Calculated properties

We ran HSE06 hybrid DFT on Tl₆Co₅Mn [Cmmm] (biaxially strained by +1% in the (001) plane) and found that its V/N is 20.4 Å3/atom.